Simulation summary

Crystal & Space group & Theory & Result \\
\hline
CoPtNi$_{2}$Al$_{2}$ intermetallic & P4mm & SOGGA & density of electronic states g(E) within roughly 0.2 eV on either side of the Fermi level 0.840 states/eV per atom; spin polarization near E$_{F}$ -42.39 %; largest on-site spin moment 1.218 Bohr magnetons \\
Mg5Zr3Ta & Imm2 & HSEsol & calculated band gap 0.00 eV \\